We ran r2SCAN+D3(BJ) on the CdZn<sub>4</sub>S<sub>3</sub>Te<sub>2</sub>(010) surface in Imm2, No. 44 (8.1 Å film) (remark: doubtful: it includes the strain energy of another functional's geometry) and found that its surface energy is 0.5 J/m².
We ran GGA-PBEsol on Na<sub>Ca</sub> in SrCaSi<sub>4</sub> in I-4m2, No. 119 (1 in 5) and found that its density of states N(E) averaged over approximately E<sub>F</sub> ± 0.4 eV is 0.302 states/eV per atom.
We ran DFT-LDA on Hg<sub>2</sub>ZnCd<sub>3</sub>S<sub>2</sub>Se<sub>4</sub> in P1, No. 1 and found that its cell volume per atom is 26 Å^3/atom.
When a (10-10) film of Sc2Co3Al (about 9 Å thick (on the ordered crystal's own axes)) is calculated with r²SCAN, the density of states N(E) averaged over approximately E<sub>F</sub> ± 0.2 eV is 0.745 states/eV per atom, the spin polarization P close to the Fermi level is -23.54 % and the largest atomic spin magnetic moment is 1.738 μ_B.
When H<sub>i</sub><sup>0</sup> in TlMnAlF<sub>6</sub> in P312, No. 149 (27-atom cell, from the pure elements) is calculated with r²SCAN, the E<sub>f</sub> is 1.7 eV.
When Si<sub>Ge</sub> in UCu<sub>2</sub>Ge<sub>2</sub> in I4/mmm, No. 139 (1 in 10) is calculated with MACE-MPA-0 (machine-learned potential), the substitution energy E<sub>sub</sub> is -0.4 eV.
We ran DFT-LDA on a neutral F interstitial in SnTiHfS6 in Cm (27-atom host supercell) and found that its calculated largest energy gap near the Fermi level is 0.374 eV and its calculated energy gap between occupied and unoccupied states is 0.000 eV.
We ran PET-OMat-S (machine-learned potential) on Pt substituting for Pd (next to 5 Al and 7 Pd) in Pd5Al3 in Pbam (1 in 20) and found that its substitution energy E<sub>sub</sub> is -0.1 eV.